{"compound": "Ba₂SrCaS₄", "space_group": "Cmmm, orthorhombic", "method": "PBEsol", "formation energy from the elements [eV atom⁻¹]": -2.12}